{"formula": "Br4 In1 Na2 Tl1", "sg": "P2/m", "xc": "LAK", "hole eff. mass (directional harmonic avg.) [m0]": 0.941}
{"formula": "Ge1 O6 Si2", "sg": "Cc", "xc": "MACE-MPA-0 (machine-learned potential)", "mean atomic volume [Å³/atom]": 13.9}